DFT results

- Ag2BrCl3Na2 in P4/mmm: DFT (PBEsol) E_f -1.09 eV atom⁻¹
- PdTi5 in Cmmm: r2SCAN meta-GGA E_f -0.18 eV atom⁻¹
- Ba2SnO4 (barium orthostannate) in P2_1/m: HSE06 hybrid DFT E_f -2.23 eV atom⁻¹
- BeSeTeZn in P3m1: PET-OMat-S (machine-learned potential) E_f -0.56 eV atom⁻¹
- KCl3 (potassium trichloride) in R-3m: DFT (PBEsol) E_f -1.05 eV atom⁻¹
- Mg2Cd5S7 in R3m: PBEsol+D3(BJ) (remark: doubtful: it includes the strain energy of another functional's geometry) E_f -0.88 eV atom⁻¹
- AlGa2Ir3 in P4/mmm: r2SCAN meta-GGA E_f -0.63 eV atom⁻¹
- CdPbS3Sn in P3m1: vdW-DF2 E_f -0.65 eV atom⁻¹